Q: What does GGA-PBEsol give for In2Ge2S7 (C2/m)?
A: The mean atomic volume is 24 Å^3/atom.

Q: What does r²SCAN give for CaTiBr5 (C2/c)?
A: The calculated bandgap is 0.9 eV.

Task: estimate the rev-vdW-DF2 result for In2TeS (Ima2) (biaxial ε_∥ = +1.2%, (001) plane).
Answer: mean atomic volume 30 Å^3/atom

Q: What does PET-OMat-S (machine-learned potential) give for In3PAs2 (Pm) (Pm chemical order, 44% hetero-pairs)?
A: The B_0 is 51 GPa.

Task: estimate the GGA-PBEsol result for TiVMo2N2 (Amm2) (remark: without LO-TO splitting).
Answer: ω_max(Γ) 720 cm-1

Task: estimate the rVV10 result for CH4N2O (P21212) (at 1 GPa) (remark: without LO-TO splitting).
Answer: ω_max(Γ) 3478 cm-1

Task: estimate the GGA-PBEsol result for H4SnNCl3 (R3) (lattice fixed to that of H4SnNBr3).
Answer: electron effective mass 0.79 m_0

Q: What does WC give for FeCo3Al2 (P4/mmm) (+1% axial strain in the [001] direction)?
A: The density of electronic states g(E) within roughly 0.2 eV on either side of the Fermi level is 0.374 states/eV per atom, the spin polarisation near the Fermi level is 26.69 %, the maximum site-projected spin moment is 2.775 μB, the magnetocrystalline anisotropy energy (MAE, easy axis positive) is 0.039 meV/atom, the magneto-crystalline anisotropy energy (MAE) per volume (positive values favour an easy axis) is 0.543 MJ/m³ and the μ_orb of the most magnetic element is 0.066 μB.